- single V atom on freestanding 1H-MoSe₂ monolayer with an Se divacancy formed by removing the top and bottom Se atoms of one column: RPBE on r²SCAN+rVV10 geometries (remark: the same calculation in r2SCAN+rVV10 missed its lab check) binding energy (at its deepest site, against the free atom, positive if bound) 3.37 eV, energy relative to the free atom (at the transition state for passing through) -1.78 eV, energy relative to an adatom on the pristine sheet (at its deepest site) -1.81 eV, energy relative to an adatom on the pristine sheet (at the transition state for passing through) -0.23 eV
- cubic strontium titanium trioxide in Pm3̄m, no. 221, Hᵢ center: DD-RSH-CAM distance from the H atom to its nearest neighbour, O (charge +1) 0.96 Å, distance from the H atom to its nearest neighbour, O (charge 0) 0.95 Å
- interstitial O in amorphous In-Ga-Zn oxide (In:Ga:Zn = 2:1:1), at a site where it rests at charge 0 as a peroxide ion, with O bonded to In at 2.19 Å, In at 2.19 Å, and O bonded to Zn at 1.94 Å, Zn at 2.04 Å: DFT-r2SCAN (remark: a learned potential made the glass; not checked against measurements, and a related check on crystals missed; a single hole may be bound too weakly; one site in one model) transition level below conduction band (0/-1) 0.78 eV, transition level below conduction band (-1/-2) 0.81 eV, transition level above valence band (0/-1) 0.46 eV, transition level above valence band (-1/-2) 0.43 eV
- O vacancy in amorphous In–Ga–Zn–O with a cation ratio In:Ga:Zn of 2:1:3, electron chemical potential at the CBM, ½O₂ as the reservoir: DD-PBE0 (remark: a learned potential made the glass; not checked against measurements; some of its traps are shallow in r2SCAN, and may ionise in a larger cell) standard deviation over sites of the formation energy (charge 0) 0.39 eV
- bare, unpassivated NiSi(010) (space group No. 62, Pnma setting, b shortest), surface Ni atom (bonded to 4 Si, and to N of the adsorbate; 0.4 Å above the adsorbate-free surface's top heavy atom) beside reacted N2O (split into N2 (on Ni) and O (on Si)), adsorbed at an areal density of 0.89/nm²: r²SCAN ΔSCF on r²SCAN+rVV10 geometries (remark: its lab check passed, but had no case like this; the thin slab distorts; the surface is metastable, as it has a lower form; its calibration, in a metal, may not carry over; other products may be lower) core-level Ni 2p3/2 binding energy (from the Fermi level, calibrated to one measured line) 853.10 eV
- gas-phase reaction La(OMe)3 → LaH(OMe)2 + HCHO: transition-state theory on PBE0-D3(BJ) (remark: not checked against measurements; the saddle lies below the separated products; a lower saddle may have been missed) log10 of the high-pressure rate constant in s⁻¹ (200 °C) -12.3, log10 of the high-pressure rate constant in s⁻¹ (300 °C) -6.9, log10 of the high-pressure rate constant in s⁻¹ (400 °C) -3.1
- ferroelectric o-phase (Pca21) Hf₀.₅Zr₀.₅O₂ (001) layer between two grounded W (110) contacts, 8 cation planes thick, ordered alloy, bcc W strained to fit the film, abrupt single-domain model, polarization counted from cubic fluorite, with Ta in place of all the outermost cations and 1/2 O added for each outermost cation at its top interface, polarized toward the top interface: RPBE on r²SCAN+rVV10 geometries (remark: not checked against measurements) shift of the top interface's electron barrier from the stoichiometric interface's -0.66 eV
- H interstitial defect in a low-density amorphous InGaZnO₄ network (5.24 g cm⁻³), hydroxyl on Zn and In (O–metal distances 2.03 and 2.14 Å in that order), charge -1, closest O to H outside the hydroxyl at 1.99 Å: DFT-r2SCAN (remark: a learned potential made the glass; this method's wavenumbers just missed their lab check) harmonic O-H stretch wavenumber 3506 cm-1, O-H bond length 0.977 Å, Bader charge of H 0.59 e
- AlHCl adsorbed on Ru(0001): optB88-vdW//rev-vdW-DF2 (remark: the same calculation in rev-vdW-DF2 missed its lab check) formation energy (against Al(s) and HCl(g)) -3.30 eV
- rutile TiO2 with 2 In for Ti and 1 W for Ti in 8 formula units, lowest arrangement found, stress-free, space group Imm2: r²SCAN+rVV10 (remark: not checked against measurements) largest displacement of O from its ideal site 0.20 Å
- the gas-phase dissociative electron attachment e⁻ + HfCl3(Me-amd) → HfCl2(Me-amd)⁻ + Cl, Me-amd: N,N'-dimethylacetamidinato: B2GP-PLYP-D3(BJ)//ωB97X-D3(BJ) (remark: not checked against measurements) thermochemical threshold energy at 0 K 4.67 eV
- SiH₃SiH₂ adsorbed on the Mo(110) surface precovered with 8.9 × 10^14 Cl atoms/cm², 1.12 nm² surface supercell: optB88-vdW//rev-vdW-DF2 (remark: the same calculation in rev-vdW-DF2 missed its lab check on clean surfaces; an adsorbed state may be short-lived) formation energy (against SiH4(g) and H2(g)) 0.07 eV, change in adsorption energy from the clean surface (positive if weaker) 2.16 eV